Calculated properties

According to HISS, Co2MnPt [P4/mmm] has a stiffness matrix element C44 of -34.41 GPa and a largest single-site spin moment (m_max) of 4.249 μ_B.